DFT (r2SCAN) run on Y3PdNiCuAl3 (P-6) finished: E_f = -0.69 eV per atom
DFT-PBEsol run on Rb2K2HgP2 (R-3m) finished: average electron effective mass = 0.29 m_0
PET-MAD-S 1.6 (machine-learned potential) run on lithium gallium selenide (LiGaSe2) (P-4m2) finished: B_0 = 40 GPa
PET-MAD-S 1.6 (machine-learned potential) run on Y4Au3Zn (P4/mmm) finished: G_H = 31.00 GPa, Young's modulus E in the Hill approximation = 81.92 GPa, stiffness matrix element C11 = 117.4 GPa, stiffness matrix element C12 = 57.51 GPa, stiffness matrix element C13 = 56.90 GPa, stiffness matrix element C33 = 110.7 GPa